We ran DFT-PBEsol on GaScO3 (R-3c, no. 167) and found that its bulk modulus is 156 GPa.

When ordered Hf0.2Zr0.8N (R-3m, no. 166) is calculated with PET-OMat-S (machine-learned potential), the bulk modulus is 239 GPa.